B3LYP-D4/C-PCM with 12 explicit outer waters predicts that aqueous [Fe(NH2OH)(H2O)5]³⁺ (octahedral, sextet, ligand bound by 1 O on N, protonated at amine N; ligand, in any protonation state: hydroxylamine) has a mean bond length from Fe to the ligand's O on N of 1.968 Å, a mean bond length from Fe to water of 2.050 Å, a number of hydrogen bonds donated to the outer waters of 11 and a number of hydrogen bonds accepted from the outer waters of 1.